First-principles data

## nitrogen-vacancy–fluorine complex near the interface of Si3N4-capped polar GaN, 1.4 Å from the Si3N4/Ga-face GaN(0001) interface (interface 1), on the GaN side
r2SCAN results
remark: one site in one model; shallow levels aren't counted
energetically favoured charge state with EF at the top of the GaN valence band: 2 e
thermodynamically stable charge state at EF = E_CBM in GaN: 0.00 e